At the DFT-PBEsol level, the Mn-Fe-Ni compound Mn3Fe2Ni (space group I4/mmm) shows an average DOS within approximately ±0.4 eV of the Fermi level of 1.303 states/eV per atom, a spin polarization ratio near the Fermi energy of 44.58 % and a maximum local spin moment of 2.714 μB.
According to HISS, the zirconium manganese gallium silicide ZrMn6GaSi5 (space group P-6m2) has an average DOS within approximately ±0.4 eV of the Fermi level of 0.286 states/eV per atom, a spin polarization ratio near the Fermi energy of -24.95 % and a maximum local spin moment of 2.811 μB.